DFT results

gaseous Si2HCl5⁻, doublet, anion of: pentachlorodisilane
functional: ωB97X-D3(BJ)
minimum Si-Cl bond length: 2.102 Å
longest Si-Cl bond: 2.162 Å
r(Si–H): 1.488 Å
Si–Si distance: 2.365 Å

gaseous (SiCl3)2O⁺, doublet, cation of: hexachlorodisiloxane
functional: ωB97X-D3(BJ)
minimum Si-Cl bond length: 1.979 Å
longest Si-Cl bond: 2.150 Å
r(Si–O): 1.615 Å